First-principles data

| Crystal | Space group | Case | Functional | Remark | Result | observed |
|---|---|---|---|---|---|---|
| HfZrPtSe6 | P3m1 | +0.5% biaxial strain in the (0001) plane | rVV10 | - | mean density of states in a window of roughly ±0.2 eV centred on EF 0.102 states/eV per atom; strain energy 0.527 meV/atom; average in-plane normal stress (+ tensile, − compressive) 0.667 GPa | - |
| monoclinic Sn2Cs2BrCl5 | Cm | - | evGW0@r2SCAN | - | computed lowest direct band-gap energy E_dir 4.677 eV | - |
| LaPdBi | F-43m | - | rSCAN | doubtful: it includes the strain energy of another functional's geometry | ΔEf -1.10 eV per atom | - |
| orthorhombic Sn2Mn2InLi | Imma | - | PBEsol | doubtful | electron spin polarization in an energy window around EF -10.59 % | - |
| Cs3ClBr2 | P-3m1 | - | MACE-MPA-0 (machine-learned potential) | - | average volume per atom 47.4 Å^3/atom | - |
| ZrHf2B6 | P6/mmm | - | HSE06 | - | computed Eg 0.00 eV | - |
| hexagonal GaInSb | P63/mmc | - | SevenNet-l3i5 (machine-learned potential) | - | ΔEf 0.04 eV per atom | - |
| tetragonal ZnBeGe2As4 | I-42m | - | PET-OMAD-S (machine-learned potential) | - | average volume per atom 20.9 Å^3/atom | - |
| monoclinic FeCo2 | C2/c | - | PBEsol | - | average volume per atom 10.7 Å^3/atom | - |
| cubic PtMgLiSb | F-43m | - | r²SCAN | - | unit cell dimension a 6.480 Å; mass per unit volume 8.496 g cm⁻³; average nearest-neighbour interatomic distance 2.806 Å | a = 6.308 Å (filled zincblende type) |
| tetragonal Al3InSb4 | I-42m | - | WC | doubtful: it includes the strain energy of another functional's geometry | ΔEf -0.12 eV per atom | - |
| monoclinic Cs8AsPI2 | C2/m | - | LDA | - | Voigt–Reuss–Hill shear modulus 3.44 GPa; VRH Young's modulus 9.28 GPa; maximum zone-centre vibrational frequency of the computational cell 188.2 cm-1; Poisson's ratio (Voigt–Reuss–Hill average) 0.349; longitudinal acoustic velocity (polycrystalline average) 1.974 km/s; transverse elastic wave velocity in the polycrystal 0.950 km/s | - |